Computed values

Crystal & Symmetry & System & Functional & Calculated band gap [eV] & observed \\
\hline
S2Se2SnZr & #10 & 2D sheet, 2 ML & PBEsol & 0.00 & - \\
HfTaSi (hafnium tantalum silicide) & #46 & (010) slab, 12.6 Å thick film & r2SCAN & 0.00 & - \\
Zr-Au compound Zr2Au & #139 & (101) slab, 15.7 Å thick film & PBEsol & 0.00 & - \\
cubic Li2S(111) & - & 6.6 Å thick film & HSE03 & 4.16 & - \\
O6Se2Si & #14 & - & LDA & 4.22 & - \\
PbCl2-type BaCl2 & - & - & r2SCAN & 5.54 & - \\
Ir2SbAsS2 & P21 & (001) surface, 5.9 Å film & HSE06@PBE & 0.98 & - \\
rocksalt ClRb(001) & - & 6.5 Å thick film & HSE06@PBE & 6.02 & bulk ClRb (NaCl type, Fm-3m): band gap 8.2 eV \\